## clean RuAl(110) surface, surface Al atom (bonded to 6 Ru and 4 Al, and to Ru of the adsorbate; level with the adsorbate-free surface's top heavy atom; one of 2 alike) beside reacted Ru(EtCp)2 (split into C14H17Ru (on Al and Ru) and H (on Ru)), adsorbate coverage of 1.00 per nm²
r2SCAN+rVV10 results
remark: other products may be lower
shortest Al–Ru bond length: 2.54 Å
longest Al-Ru bond distance: 2.65 Å
smallest bonded Al–Al distance: 2.91 Å
longest Al–Al bond: 2.99 Å
r(Al_surf–Ru_ads): 2.64 Å